Calculated properties

Crystal  Case  Theory  Remark  Result
indium arsenide  bismuth-on-arsenic substitution, defect conc. 1E20/cm³, charge 0  HSE06 (partly with r2SCAN force constants) + T-matrix and Boltzmann transport  the same calculation in r2SCAN missed its lab check  average phonon-defect relaxation rate 1/τ at 0.5 THz, mass mismatch only 0.085 ns⁻¹; average phonon-defect relaxation rate 1/τ at 1 THz, mass mismatch only 3.3 ns⁻¹; average phonon-defect relaxation rate 1/τ at 1.5 THz, mass mismatch only 33 ns⁻¹; average phonon-defect relaxation rate 1/τ at 2 THz, mass mismatch only 10 ns⁻¹
glassy In$_2$O$_3$  O atom (bonded to 4 In; 3.69 Å from the defect) at interstitial H (charge +1; as a hydroxyl; nearest metals In at 2.6 Å, In at 2.7 Å, In at 2.8 Å, In at 2.9 Å and In at 2.9 Å)  r2SCAN meta-GGA  not checked against measurements; a learned potential made the glass; without the cell's charged background, about 0.2 eV higher per unit of positive charge; with the core hole its sign may differ  O 1s XPS binding energy shift (initial-state approximation) referenced to the mean of all O sites in the defect-free film 0.36 eV; O 1s binding energy shift without final-state effects, relative to the same atom in the absence of the defect 0.11 eV